Simulation summary

compound; space group; system; method; remark; D(E) averaged from about 0.4 eV below to about 0.4 eV above E_F [states/eV per atom]
TaZr₂C; P6₃/mmc, no. 194; neutral carbon vacancy defect, 32-atom host supercell; r²SCAN; -; 0.778
Ti2IrNiSi2; P21/m; -; r²SCAN; -; 0.612
Sn₃Si₄; R3m, no. 160; -; r²SCAN; doubtful; 0.127
TaVC₂; P6̄, no. 174; -; GGA-PBE; -; 0.532